First-principles data

[r2SCAN] complex of one nitrogen vacancy and 2 hydrogen atoms near the interface of SiO2 on the polar surfaces of GaN, 1.3 Å deep in GaN, interface 1, Ga-face (0001) GaN/SiO2 (remark: one site in one model; the defect moves or rebonds away from this site; its depth differs with its charge; this method missed its lab check): Ga–H separation at charge state +1 = 1.523 Å, harmonic Ga-H stretch frequency at charge +1 = 2127 cm^-1, anharmonic Ga-H stretch wavenumber, charge state +1 = 2075 cm^-1, harmonic ω(Ga-D) at charge state +1 = 1515 cm^-1, anharmonic Ga-D stretch wavenumber at charge state +1 = 1489 cm^-1